Calculated properties

| Formula | Space group | Case | Method | dNN(Bi) in the bulk [angstrom] | q_Löwdin(Bi), bulk [e] |
|---|---|---|---|---|---|
| Mo | Im-3m | Bi on Mo's site at the 1/2⟨111⟩ 71° mixed dislocation, Burgers vector 1/2⟨111⟩, line along ⟨111⟩, glide plane (110), one defect per 8.1 Å of line | PBEsol | 2.79 | -0.02 |